Computed values

PET-OMat-S (machine-learned potential) gives rhombohedral ordered In0.4Ga0.6As (space group R3m) ((0001) plane strained biaxially by -2%) a volume of 25.4 Å³ per atom.